| compound | symmetry | system | functional | remark | result |
|---|---|---|---|---|---|
| MgTaPd6 | P4/mmm | - | SevenNet-0 (machine-learned potential) | without LO-TO splitting | ω_max(Γ) 206 1/cm |
| SrZrTeO6 | P312 | - | HLE17 | - | effective mass of electrons 0.82 m₀ |
| K2CdSnI6 | R3 | +2% biaxial strain in the (0001) plane | PBEsol | - | mean atomic volume 42 Å³ per atom |
| HfZrNi4Si4 | Cmmm | - | HSE03 | - | computed VBM–CBM gap 0.0 eV |
| Cs2TcF6 | P-3m1 | +2.25% shear strain between [1-100] and [0001] | r²SCAN | doubtful: the average over energy may be far from the value at the Fermi level itself, and can even change the other way | DOS within ~0.2 eV of EF 1.828 states/eV per atom |
| Sc3Mn2Ag | P4/mmm | - | vdW-DF2 | - | DOS within ~0.2 eV of EF 1.124 states/eV per atom; spin polarisation near the Fermi level -60.75 %; largest local spin magnetic moment μ_spin 1.973 μB |
| Ga4N2AsSb | Pmm2 | - | PET-OMAD-S (machine-learned potential) | - | mean atomic volume 18 Å³ per atom |
| Ti6CSb | R-3 | - | HISS | - | DOS within ~0.2 eV of EF 0.326 states/eV per atom |